cubic Ag24PaO32P7 [I23, no. 197]
functional: r2SCANh
formation energy: -1.29 eV/atom

Hf2N2Po [I4/mmm]
functional: DFT-r2SCAN
formation energy: -1.45 eV/atom

monoclinic V2AlO4 [P2_1/m, no. 11]
functional: DFT-r2SCAN
formation energy: -2.76 eV/atom

WRe2Rh3 [Pmma]
functional: DFT-r2SCAN
formation energy: -0.20 eV/atom